* In3GaP3As (Pm), -2.25% biaxial strain in the (001) plane: SCAN calculated band gap 0.75 eV
* Sc2B3N5 (I-4m2), at 2 GPa: DFT (r2SCAN) calculated band gap 0.38 eV
* Ba<sub>2</sub>H<sub>2</sub>BrCl<sub>3</sub> (Pm, No. 6): DD-r2SCANH calculated band gap 7.97 eV
* AgIn4Sb (C2/m): hybrid DFT (HSE06) calculated band gap 0.00 eV
* ZrTeS<sub>4</sub> (P2/m, No. 10), +5.4% shear strain between [100] and [010]: HSE06+D3 calculated band gap 1.51 eV
* thortveitite (Sc<sub>2</sub>Si<sub>2</sub>O<sub>7</sub>) (C2/m, No. 12): DD-RSH-CAM calculated band gap 8.91 eV
* NiRu<sub>3</sub>Hf<sub>2</sub> (R-3m, No. 166): LAK calculated band gap 0.00 eV
* CrGe2 (P6222): hybrid DFT (HSE06) calculated band gap 1.15 eV
* GeSi3 (P3m1): LAK calculated band gap 0.99 eV
* HfLa<sub>4</sub> (R-3m, No. 166), at 2 GPa: DFT (LDA) calculated band gap 0.00 eV
* ordered MgSe<sub>0.75</sub>S<sub>0.25</sub> (P6<sub>3</sub>mc, No. 186): hybrid DFT (HSE06) calculated band gap 3.85 eV
* BiTlCl<sub>6</sub> (P312, No. 149): DFT (LDA) calculated band gap 1.91 eV